[r²SCAN] Fe2Pd3Pt (space group Cmmm): C44 = 92.5 GPa, C55 = 105 GPa, C66 = 83.7 GPa
[r2SCAN+rVV10] C₇H₁₄ClN₁₀O₆Sm (space group P1̄): C24 = 8.2 GPa, C25 = -2.0 GPa, C26 = -14.0 GPa, C34 = 9.7 GPa, C35 = 2.7 GPa, C36 = -3.2 GPa
[r2SCAN+U] CrTiO4 (space group C2/m): C46 = -10.7 GPa
[r2SCAN+rVV10] V2SeS3 (space group Pm): C46 = -6.0 GPa